| Formula | Symmetry | Functional | Remark | Ba$_2$CaWO$_6$–Sr$_2$CaWO$_6$ mixing energy (C2/m endmembers as reference) [meV atom⁻¹] |
|---|---|---|---|---|
| BaSrCaWO$_6$ | Cm | r2SCAN-L | doubtful: the cell and its end members may not have kept one structure | 7.484 |